Computed values

r²SCAN predicts that tetragonal BaFeIrP₂ (space group I4̄m2) has a magnetic moment of 0.00 μB per atom.

r²SCAN predicts that hexagonal BaNi₃Ge₂ (space group P6₃/mmc) has a density of states at the Fermi level of 0.54 per eV per atom.

r²SCAN gives Cu7Ag2 (space group I4/mmm) an elastic shear modulus of 27.8 GPa, a Young's modulus of 78.3 GPa, a transverse contraction ratio of 0.41, a theoretical density of 9.54 g/cm^3, a bulk modulus −V(∂P/∂V) of 141 GPa and a Ranganathan–Ostoja-Starzewski anisotropy index of 32.

r2SCAN+rVV10 predicts that monoclinic SnBi₂ (space group C2/m) has a color coordinate L* of 98, a CIELAB a* (+ red, − green) of 0.00, a CIE b* of 0.00 and a chroma C* of 0.00.

r2SCAN+rVV10 gives monoclinic RuCuSb₆ (space group C2/m) a N(EF) including spin-orbit coupling of 0.37 per eV per atom.

r²SCAN predicts that tetragonal Mg₃Ni (space group P4₂/mnm) has an energy width ΔE of the hyperbolic window of 0.00 eV and an average imaginary part of the interband relative permittivity (800–2500 nm) of 36.

r2SCAN+rVV10 shifted to the HSE06 gap gives orthorhombic CaBr₂ a long-wavelength limit of the optical refractive index n∞ of 1.76, a high-frequency relative permittivity of 3.11, an index of refraction at 589 nm of 1.79, an optical anisotropy Δn in the long-wavelength limit of 0.022, an optical birefringence at 589 nm of 0.023 and an Abbe number of 36.

r²SCAN predicts that La2MgZn3Ga4 (space group P-4m2) has a single-crystal elastic constant C11 of 122 GPa, a single-crystal elastic constant C12 of 34.8 GPa, a single-crystal elastic constant C13 of 56.8 GPa, a single-crystal elastic constant C33 of 110 GPa, a single-crystal elastic constant C44 of 56.3 GPa and a single-crystal elastic constant C66 of 48.5 GPa.

r²SCAN gives tetragonal TaRhPt₂ (space group I4/mmm) a color coordinate L* of 77, a CIELAB a* (+ red, − green) of -2, a CIE b* of -5 and a chroma C* of 5.

r²SCAN gives orthorhombic HfZr₁₂Bi₃ (space group Pmmm) an ε2^inter(3 eV) of 12 and an ε2^inter(5 eV) of 10.

r2SCAN+U predicts that Cs2Ni3PdF12 (space group R-3m) has a hole effective mass mh* in the (001) plane of 2.0 m0.

r²SCAN gives tetragonal MnPd₁₂Sb₃ (space group P4/mmm) a number of electrons in occupied 5p states per Sb atom of 3.0 and a band center ε_5p − EF of occupied Sb states of -5.09 eV.

r²SCAN predicts that tetragonal CePdCuGe₂ (space group I4̄m2) has a density of states at the Fermi level of 0.52 per eV per atom.

HSE06 gives orthorhombic RaGdCuS₃ (space group Cmcm) a calculated energy gap of 2.20 eV.

r²SCAN predicts that Mg5In4Bi (space group P4/mmm) has a bulk resistivity times mean free path along the axis where the product is largest of 12.0 ×10⁻¹⁶ Ω m².

r²SCAN predicts that monoclinic Ba₃Y₂MoO₉ (space group C2/c) has a CBM effective mass of 1.60 m0.

r²SCAN predicts that monoclinic Ti₃Nb₂Mo₂ (space group C2/m) has a minimum Ti–Mo interatomic distance of 2.70 Å and a minimum Nb–Mo interatomic distance of 2.77 Å.

r²SCAN predicts that tetragonal Y₂CuIn (space group P4/mmm) has a density of states at the Fermi level of 0.60 per eV per atom.

r2SCAN+rVV10 gives monoclinic LaAgSn₂Se₄ (space group P2/m) a number of electrons in occupied 4d states per Ag atom of 9.9, an Ag 4d-band center vs. VBM (occupied states) of -3.80 eV, a number of electrons in occupied 5d states per La atom of 1.8, a number of electrons in occupied 4f states per La atom of 0.2, a La 4f-band center vs. VBM (occupied states) of -2.16 eV and a number of electrons in occupied 5s states per Sn atom of 1.9.

r²SCAN predicts that CaMgIn5 (space group P4/mmm) has a Drude plasma energy ħΩ_p of 6.07 eV, a r.m.s. Fermi speed of 9.91 ×10⁵ m/s, a resistivity–mean free path product (ρλ) of 14.0 ×10⁻¹⁶ Ω m², a lowest free-carrier plasma energy of 5.65 eV, a maximum plasma energy ħω_p of 6.27 eV and a product of resistivity and electron mean free path along the most favourable axis of 13.4 ×10⁻¹⁶ Ω m².

r2SCAN+rVV10 predicts that C11H11NO2 (space group P21) has a dE_g/dP of -105 meV/GPa, a calculated volumetric deformation potential of the energy gap of 1.37 eV, a calculated derivative of the smallest direct gap with respect to ln V of 1.48 eV and a bulk modulus −V(∂P/∂V) of 13.0 GPa.

r2SCAN+U+rVV10 gives triclinic RbBaFe₂Br₈ (space group P1̄) a volume of 33.0 Å^3/atom.

r²SCAN predicts that orthorhombic RaSr₃Pb₂ (space group Pmc2₁) has a volume of 42.0 Å^3/atom.

r2SCAN+rVV10 gives orthorhombic TlSi₃As₃ (space group Pbam) a Tl-site Vzz of 11.8 ×10²¹ V/m² and an asymmetry parameter of the electric field gradient at Tl of 0.37.

r²SCAN gives VRuIr (space group Cmcm) a volume of 13.6 Å^3/atom.

r²SCAN predicts that hexagonal YTa₂B₆ (space group P6/mmm) has a bulk resistivity times mean free path along the axis where the product is largest of 11.1 ×10⁻¹⁶ Ω m².

r2SCAN+U predicts that monoclinic Mn₄Nb₂O₉ (space group Cc) has a largest sphere-integrated spin magnetic moment of 4.17 Bohr magnetons, an avg. spin splitting (VBM − 1 eV to VBM) of 0.019 eV, a mean spin-splitting energy over the first 1 eV of the unoccupied bands of 0.021 eV and an altermagnetic stabilisation energy, min E_other − min EAM of 1.3 meV per magnetic atom. As measured, Mn4Nb2O9 (P-3c1) has an ordered moment of 5 μB (for Mn, approximate, neutron diffraction).

r²SCAN predicts that hexagonal Zr₃Ni₄Si₂ (space group P6̄2m) has an average imaginary part of the interband relative permittivity (800–2500 nm) of 27.

r2SCAN shifted to the HSE06 gap gives monoclinic CdTi(PO₄)₂ (space group C2/m) a direct absorption edge (α = 1 μm⁻¹) of 4.06 eV, a calculated optical absorption onset relative to Eg of 0.16 eV, a direct absorption edge (α = 10 μm⁻¹) of 4.60 eV, a direct contribution to the absorption coefficient at 589 nm of 0.00 per μm and a photovoltaic efficiency limit of a 0.5 μm film from direct optical transitions of 0.0 %.

r²SCAN gives YPd2Ga3 (space group Cmcm) an average volume of yttrium atoms by Bader partitioning of 16.5 Å³, an average volume of palladium atoms by Bader partitioning of 20.0 Å³ and an average volume of gallium atoms by Bader partitioning of 16.6 Å³.

r²SCAN predicts that Mg3MnN3 (space group P63/mmc) has an in-plane (ab) electron effective mass of 2.0 m0 and an effective electron mass in the c direction of 2.8 m0.

r²SCAN gives tetragonal La₂Cu₄GaAl₃ (space group P4̄m2) an energy width ΔE of the hyperbolic window of 0.00 eV and an average imaginary part of the interband relative permittivity (800–2500 nm) of 32.